Q: What does GGA-PBEsol give for Ti2MoAl5 (No. 47) (remark: without LO-TO splitting)?
A: The highest-frequency Γ mode without LO–TO splitting is 369 cm^-1.